Computed values

- Ga4Al2N5P (space group R3), C substituting for N (site 3 of 3), 1 in 10: MACE-MPA-0 (machine-learned potential) ΔE$_{sub}$ 2.40 eV
- CuZrGe (space group No. 139), substitutional In impurity at the Ge site, 1-in-10 replacement: DFT-HSE06 ΔE$_{sub}$ 1.70 eV
- Nb2AlC MAX phase (space group P63/mmc), Br substituting for C, 1 in 8: DFT-HSE06 ΔE$_{sub}$ 6.01 eV
- monoclinic fergusonite NbLuO$_4$, substitutional Mn impurity at the Lu site, 1-in-4 replacement: r2SCAN+rVV10 ΔE$_{sub}$ 6.42 eV
- V$_5$Se$_4$ (space group No. 87), substitutional Co impurity at the vanadium site (12-fold site), 1-in-15 replacement: MACE-MPA-0 (machine-learned potential) ΔE$_{sub}$ 1.03 eV
- GaPt$_5$Mg (space group No. 123), substitutional Al impurity at the Ga site, 1-in-4 replacement: r2SCAN+SOC ΔE$_{sub}$ -0.71 eV
- 1T-HfTe$_2$ (space group No. 164), substitutional Al impurity at the Hf site, 1-in-9 replacement: r2SCAN+rVV10 ΔE$_{sub}$ 2.19 eV
- La5Zn3 (space group P4/mmm), Al substituting for Zn (site 1 of 2), 1 in 12: DFT-r2SCAN (remark: doubtful) ΔE$_{sub}$ -0.07 eV
- Zn$_2$AgLa (space group No. 225), substitutional Al impurity at the Zn site, 1-in-16 replacement: DFT-HSE06 ΔE$_{sub}$ -0.04 eV
- SnGa$_6$Ag (space group No. 123), substitutional Mg impurity at the Ag site, 1-in-4 replacement: DFT-PBEsol ΔE$_{sub}$ -0.46 eV
- purple plague (AuAl2) (space group Fm-3m), Hf substituting for Au, 1 in 16: DFT-HSE06 (remark: doubtful) ΔE$_{sub}$ 2.94 eV
- WC-type ZrTe, substitutional P impurity at the Te site, 1-in-18 replacement: PET-MAD-S 1.6 (machine-learned potential) ΔE$_{sub}$ -0.50 eV
- Ga$_7$P$_4$As$_3$ (space group No. 8), substitutional Ge impurity at the As site (site 2 of 3), 1-in-9 replacement: MS-PBEl (remark: doubtful: it includes the strain energy of another functional's geometry) ΔE$_{sub}$ 1.36 eV
- Ga$_6$IrRuBa$_2$ (space group No. 225), substitutional Al impurity at the Ga site, 1-in-24 replacement: DFT-HSE06 ΔE$_{sub}$ -0.01 eV
- Sn6Ge5Si (space group P3m1), Ga substituting for Sn (site 4 of 6), 1 in 24: DFT-r2SCAN ΔE$_{sub}$ -0.38 eV
- LiH2SeI (space group Pmma), As substituting for Se, 1 in 8: MACE-MPA-0+D3(BJ) (machine-learned potential) ΔE$_{sub}$ 1.36 eV
- Hg$_2$CdSeTe$_2$ (space group No. 119), substitutional vanadium impurity at the Cd site, 1-in-5 replacement: MACE-MPA-0+D3(BJ) (machine-learned potential) ΔE$_{sub}$ 1.53 eV
- RuLaMgBaO$_6$ (space group No. 82), substitutional Rb impurity at the Ba site, 1-in-4 replacement: r2SCAN+rVV10 (remark: not the ground state) ΔE$_{sub}$ 4.59 eV
- Cr$_2$BiAgO$_8$ (space group No. 82), substitutional Mo impurity at the Cr site (site 1 of 2), 1-in-8 replacement: r2SCAN+rVV10 ΔE$_{sub}$ -1.31 eV
- Sn$_3$GaRh$_4$Ca$_2$ (space group No. 21), substitutional Pb impurity at the Sn site (4-fold site), 1-in-9 replacement: DFT-r2SCAN ΔE$_{sub}$ 0.86 eV
- SiN2 (space group Pa-3), Ge substituting for Si, 1 in 8: vdW-DF-cx (remark: doubtful: it includes the strain energy of another functional's geometry) ΔE$_{sub}$ 2.87 eV
- Na2SnF6 (space group P-31m), O substituting for F, 1 in 36: DFT-PBEsol ΔE$_{sub}$ 3.83 eV
- HfCoNiSi3 (space group R3m), Al substituting for Ni, 1 in 4: SevenNet-l3i5 (machine-learned potential) ΔE$_{sub}$ 0.34 eV
- Sn$_5$Ge$_3$Si$_4$ (space group No. 6), substitutional P impurity at the Si site (next to 2 Ge and 2 Si), 1-in-8 replacement: DFT-PBEsol ΔE$_{sub}$ 0.30 eV